formula & system & method & remark & result \\
\hline
elementary step N(CH$_3$)$_2$* + * → CH$_3$NCH$_2$* + H* on TaSi$_2$(10-12) with Si termination & - & RPBE//rev-vdW-DF2 & - & activation barrier from the adsorbed reactant 1.57 eV \\
a-Al$_2$O$_3$ with an OH site density of 7.2 sites/nm² & reaction Mo(CO)6 → Mo(CO)5* + CO at a full inhibitor layer of methanethiol (bound by MeSH + OH* → CH3S* + H2O; 4.5 per nm²), less one molecule per cell,, 1.11 nm² cell, gas at 10 Pa & transition-state theory on optB88-vdW//r2SCAN+rVV10 & not checked against measurements; from a constrained structure, not a true saddle; one patch of a glass that a learned potential made; the slab has a lower form; with estimated vibrations & log10 of the net rate per site in s⁻¹, ignoring competing reactions (150 °C) -19.6; log10 of the net rate per site in s⁻¹, ignoring competing reactions (250 °C) -15.9; log10 of the net rate per site in s⁻¹, ignoring competing reactions (350 °C) -13.4 \\
clean NiSi(010) (Pnma setting, b the shortest axis) & reacted SiHCl3 (split into Cl2HSi (on Ni and Si) and Cl (on Si)), coverage 0.89 per nm² & r2SCAN on r2SCAN+rVV10 geometries & the thin slab distorts; the surface is metastable, as it has a lower form; other products may be lower & work function with the adsorbate 4.82 eV \\
[MoF$_3$(OH)(H$_2$O)$_2$]- (solvent: water) & octahedral, quartet & B3LYP-D4/C-PCM with 12 explicit outer waters & - & mean bond length from Mo to F 2.072 Å; mean bond length from Mo to hydroxide 2.073 Å; mean bond length from Mo to water 2.182 Å; number of hydrogen bonds donated to the outer waters 4; number of hydrogen bonds accepted from the outer waters 8 \\
gas-phase reaction Hf(CH3O)3Cp + Si(OH)(NH2)3 → Hf(OSi(NH2)3)(CH3O)3 + CpH & second reactant: a molecular model of a silanol on nitride; surface modeled: silicon nitride & transition-state theory with Eckart tunneling on ωB97M-V//ωB97X-D3(BJ) & not checked against measurements; another of the model's groups binds in the highest saddle, which may lie too low & log10 of the reaction probability per collision (100 °C, high-pressure limit) -9.2; log10 of the reaction probability per collision (200 °C, high-pressure limit) -9.0; log10 of the reaction probability per collision (300 °C, high-pressure limit) -8.8; log10 of the reaction probability per collision (400 °C, high-pressure limit) -8.6 \\
the aqueous cleavage of the Sc-O bond of Sc(OH)F(H2O)-OSc(OH)2(H2O) (a cluster model of Sc2O3) by HF & 3 further explicit waters, etchant at 1 mol/L, a path on which the metal first binds the new group & PBE0-D3(BJ)/SMD//B3LYP-D4 & this method missed its lab check; the change with temperature is unreliable; the metal has fewer neighbors than in many solids, so may react far more easily than its film; the metal may hold too few waters; ωB97M-V's barriers on metals are below measured ones; forms with a further bridge, which can be much lower, were left out & log10 of the Eyring rate per bond in s⁻¹ (80 °C, 1 mol/L of etchant) 6.1 \\
wz-GaN:Sr,Si with 4.17% Sr and 4.17% Si as percentages of all cation sites & stress-free, one quasi-random Ga44Sr2Si2N48 cell & HSE06 hybrid DFT & the same calculation in r2SCAN+rVV10 missed its lab check & optical permittivity perpendicular to c 5.12; optical permittivity along c 5.25 \\
CaF2-type PtGa$_2$ & - & r2SCAN + spin-orbit coupling & not checked against measurements & Fermi surface area summed over both spins 36.2 Å⁻²; mean Fermi velocity 11.3 ×10⁵ m/s; density of states at the Fermi level 0.359 states/(eV atom) \\